Computed values

compound; system; theory; remark; result
first transition state in the aqueous cleavage of the Si-O bond of Si(CH3)(OH)2-OSiH3 (a cluster model of a low-k organosilicate) by acid hydrolysis with H3O⁺; "4 further explicit waters, etchant at 1 mol/L, associative path; at this point: Si-O forms and 2 H transfers"; B3LYP-D4/C-PCM; -; "Si-O distance (bond to the leaving group) 1.845 Å; magnitude of the imaginary frequency 364 cm-1; Si-O distance (forming bond) 1.964 Å; angle between the forming bond and the bond to the leaving group 175 degrees"
the third transition state in the aqueous cleavage of the Si-O bond of Si(OH)3-OH by water (helped by H2PO4⁻); "3 further explicit waters, etchant at 1 mol/L, associative path; at this point: Si-O breaks"; B3LYP-D4/C-PCM; -; "Si-O distance (bond to the leaving group) 2.308 Å; magnitude of the imaginary frequency 151 cm-1"
the first intermediate in the aqueous cleavage of the Si-O bond of SiF3-OZr(OH)3 (a cluster model of a silicate of Zr) by water; "3 further explicit waters, in pure water, associative path; at this point: adduct"; B3LYP-D4/C-PCM; -; Si-O distance (bond to the leaving group) 1.636 Å
the intermediate in the aqueous cleavage of the Si-O bond of Si(OSiH3)(OH)2-OH (a cluster model of SiO2) by HO2⁻ (keeping its O-O bond); "3 further explicit waters, etchant at 1 mol/L, associative path; at this point: adduct"; B3LYP-D4/C-PCM; -; Si-O distance (bond to the leaving group) 1.680 Å
second intermediate of Si-O bond breaking in the aqueous etching of SiO2 by H3PO4 (modeled with the SiF3-OSi(OH)3 cluster); "6 further explicit waters, etchant at 1 mol/L, associative path; at this point: adduct"; B3LYP-D4/C-PCM; -; Si-O distance (bond to the leaving group) 1.697 Å
fifth transition state in the aqueous cleavage of the Si-O bond of Si(NH2)2(OH)-OSiH3 (a cluster model of silicon oxynitride) by water (helped by NH3); "3 further explicit waters, etchant at 1 mol/L, associative path; at this point: Si-O forms"; B3LYP-D4/C-PCM; -; "Si-O distance (bond to the leaving group) 1.677 Å; magnitude of the imaginary frequency 146 cm-1; Si-O distance (forming bond) 2.744 Å; angle between the forming bond and the bond to the leaving group 77 degrees"
intermediate in the aqueous cleavage of the Si-O bond of Si(OH)3-OB(OH)3⁻ (a cluster model of borosilicate glass) by H2PO4⁻; "3 further explicit waters, etchant at 1 mol/L, associative path; at this point: adduct"; B3LYP-D4/C-PCM; continuum solvation is poor at so high a charge; Si-O distance (bond to the leaving group) 2.068 Å
third saddle point on the aqueous path for Si-O bond breaking in Si(OSiH3)(OH)F-OSiH3 (cluster model for SiO2) by H3PO4 and H3O⁺; "3 further explicit waters, etchant at 1 mol/L, its parts already together, associative path; at this point: Si-O breaks"; B3LYP-D4/C-PCM; -; "Si-O distance (bond to the leaving group) 2.282 Å; magnitude of the imaginary frequency 103 cm-1"
the second intermediate in the aqueous cleavage of the Si-O bond of SiF3-OSiH3 (a cluster model of SiO2) by HF2⁻; "1 further explicit water, etchant at 1 mol/L, associative path; at this point: adduct"; B3LYP-D4/C-PCM; -; Si-O distance (bond to the leaving group) 1.736 Å
first intermediate along the pathway for aqueous Si–O cleavage by HF in SiO2 modeled as the Si(OH)2F-OSiH3 cluster; "2 further explicit waters, etchant at 1 mol/L, associative path; at this point: adduct"; B3LYP-D4/C-PCM; -; Si-O distance (bond to the leaving group) 1.659 Å
the first intermediate in the aqueous cleavage of the Si-O bond of Si(OSiH3)2(OH)-OH (a cluster model of SiO2) by two HF; "3 further explicit waters, etchant at 1 mol/L, its parts already together, associative path; at this point: adduct"; B3LYP-D4/C-PCM; -; "Si-O distance (bond to the leaving group) 1.684 Å; Si-F distance (new bond) 1.740 Å; angle between the new bond and the bond to the leaving group 90 degrees"
first saddle point along the Si–O bond-breaking path for Si(OH)F2-OSiH3 (SiO2 cluster model) + H2O in the aqueous phase; "2 further explicit waters, in pure water, associative path; at this point: Si-O forms and H transfer"; B3LYP-D4/C-PCM; -; "Si-O distance (bond to the leaving group) 1.625 Å; magnitude of the imaginary frequency 142 cm-1; Si-O distance (forming bond) 2.176 Å; angle between the forming bond and the bond to the leaving group 87 degrees"
SiF(OCH3)3···HF precursor complex on the gas-phase protolysis pathway to SiF2(OCH3)2 + CH3OH; singlet; ωB97X-D3(BJ); -; "Si-O distance (bond that the reaction breaks) 1.64 Å; Si-O Mayer bond order (bond that the reaction breaks) 1.11; H-F distance (bond that the reaction breaks) 0.95 Å; H-F Mayer bond order (bond that the reaction breaks) 0.92; Si-F distance (bond that the reaction forms) 3.71 Å; Si-F Mayer bond order (bond that the reaction forms) 0.00"
the transition state of the gas-phase ligand exchange Cu(dmap)2 + SiH2Cl2 → CuH(dmap) + SiHCl2OCH(CH2N(CH3)2)(CH3); "doublet path, step 1 of 2; dmap: 1-dimethylamino-2-propoxide"; ωB97X-D3(BJ); -; "Si-O distance (bond that the reaction forms) 1.76 Å; Si-O Mayer bond order (bond that the reaction forms) 1.37"
second intermediate in the aqueous cleavage of the Si-O bond of Si(OH)3-OC(O)CH3 (a cluster model of deposited SiO2) by HF; "3 further explicit waters, etchant at 1 mol/L, associative path; at this point: adduct"; B3LYP-D4/C-PCM; -; "Si-O distance (bond to the leaving group) 1.868 Å; Si-F distance (new bond) 1.669 Å; angle between the new bond and the bond to the leaving group 178 degrees"
second transition structure in the aqueous cleavage of the Si-O bond of SiF3-OSi(OH)3 (a cluster model of SiO2) by H2O2 whose O-O bond stays intact; "3 further explicit waters, etchant at 1 mol/L, associative path; at this point: Si-O forms"; B3LYP-D4/C-PCM; -; "Si-O distance (bond to the leaving group) 1.683 Å; magnitude of the imaginary frequency 40 cm-1; Si-O distance (forming bond) 2.549 Å; angle between the forming bond and the bond to the leaving group 81 degrees"
third transition state in the aqueous cleavage of the Si-O bond of Si(C6H5)(OH)2-OSiH3 (a cluster model of a low-k film or a silane's monolayer) by water; "3 further explicit waters, in pure water, associative path; at this point: Si-O breaks and H transfer"; B3LYP-D4/C-PCM; -; "Si-O distance (bond to the leaving group) 1.901 Å; magnitude of the imaginary frequency 416 cm-1"
the transition state in the aqueous cleavage of the Si-O bond of Si(CH3)2-O in the ring Si(CH3)2O(SiH2O) (a cluster model of a low-k organosilicate) by OH⁻; "3 further explicit waters, etchant at 1 mol/L, direct path with no adduct; at this point: Si-O forms, Si-O breaks and H transfer"; B3LYP-D4/C-PCM; -; "Si-O distance (bond to the leaving group) 1.731 Å; magnitude of the imaginary frequency 63 cm-1; Si-O distance (forming bond) 2.957 Å; angle between the forming bond and the bond to the leaving group 161 degrees"
intermediate in the aqueous cleavage of the Si-O bond of Si(OH)3-OSO2OH (a cluster model of SiO2 in sulfuric acid) by water (helped by NH3); "3 further explicit waters, etchant at 1 mol/L, associative path; at this point: adduct"; B3LYP-D4/C-PCM; -; Si-O distance (bond to the leaving group) 1.843 Å
water-solvated Si(CF3)(OH)2-OSiH3; before any attack on the bond shown by the dash; B3LYP-D4/C-PCM; -; Si-O distance (bond to the leaving group) 1.600 Å
transition state in the aqueous cleavage of the Si-O bond of Si(CH3)2-O in the ring Si(CH3)2O(SiH2O)3 (a cluster model of a low-k organosilicate) by HF with H3O⁺; "3 further explicit waters, etchant at 1 mol/L, its parts already together, direct path with no adduct; at this point: Si-F forms, Si-O breaks and 3 H transfers"; B3LYP-D4/C-PCM; -; "Si-O distance (bond to the leaving group) 1.938 Å; magnitude of the imaginary frequency 442 cm-1; Si-F distance (forming bond) 1.867 Å; angle between the forming bond and the bond to the leaving group 175 degrees"
the first transition state in the aqueous cleavage of the Si-O bond of Si-OH at a corner of the cube Si8O12, whose other corners bear H (a cluster model of SiO2) by HF2⁻; "3 further explicit waters, etchant at 1 mol/L, associative path; at this point: Si-F forms"; B3LYP-D4/C-PCM; -; "Si-O distance (bond to the leaving group) 1.641 Å; magnitude of the imaginary frequency 171 cm-1; Si-F distance (forming bond) 2.204 Å; angle between the forming bond and the bond to the leaving group 78 degrees"
first transition state in the aqueous cleavage of the Si-O bond of Si(OH)2-O in the ring Si(OH)2O(SiH2O)4 (a cluster model of SiO2) by F⁻ with NH4⁺; "3 further explicit waters, etchant at 1 mol/L, its parts already together, associative path; at this point: Si-F forms"; B3LYP-D4/C-PCM; -; "Si-O distance (bond to the leaving group) 1.680 Å; magnitude of the imaginary frequency 160 cm-1; Si-F distance (forming bond) 2.215 Å; angle between the forming bond and the bond to the leaving group 177 degrees"
third saddle point along the neutral hydrolysis path of the Si-O bond of Si(OSiH3)(OH)2-OH (cluster model for SiO2) in water; "3 further explicit waters, in pure water, associative path; at this point: 2 H transfers"; B3LYP-D4/C-PCM; -; "Si-O distance (bond to the leaving group) 1.794 Å; magnitude of the imaginary frequency 642 cm-1"